Computed values

* Sn₂BaO₃ in C2/c: DFT (r2SCAN) ρ 5.59 g/cm³, energy above the lowest-energy combination of other phases 83 meV/atom, cohesive energy Ec 4.82 eV/atom